Computed values

We ran r2SCAN+rVV10, averaged at 300 K on BiPtNbO₅ (No. 6) and found that its mean hole mass is 1.42 mₑ.
We ran DD-r2SCANH with spin-orbit coupling on YAcBr₆ (No. 174) and found that its excess of the least direct gap over the band gap by DD-r2SCANH is 0.00 eV.
We ran r2SCAN+rVV10 on In2HfCl6 (Fm-3m) and found that its volume is 26.9 Å³/atom.
We ran r2SCAN, harmonic on half-Heusler TiIrSb (element: Sb) and found that its root-mean-square displacement of Sb along one axis at 298 K by r2SCAN is 0.062 Å.
We ran r2SCAN on La₃AgSiS₇ (No. 173) and found that its net moment is 0.00 μB/atom.
We ran HSE06 on CaMgBeN₂ (No. 12) and found that its calculated band gap is 1.98 eV.
When CsRuHgAs (Pmmn) is calculated with r2SCAN, the energy of formation is -0.40 eV/atom.
We ran r2SCAN on Cu₃Cd₂Zn (No. 166) and found that its calculated band gap is 0.00 eV.